DFT results

We ran PBE on PtCuIn (F-43m) and found that its lowest q = 0 optical phonon frequency ν_opt (minus sign if imaginary) is 115.5 1/cm. When TaTiN (P4/nmm) ((100) in-plane biaxial strain of -0.5%) is calculated with PBE, the unit-cell parameter c is 8.033 angstrom, the density is 10.60 g/cc, the average nearest-neighbour interatomic distance is 2.214 angstrom, the shortest bond length from Ti to its first coordination sphere is 2.242 angstrom and the distance from titanium to the furthest atom in its first coordination sphere is 2.242 angstrom.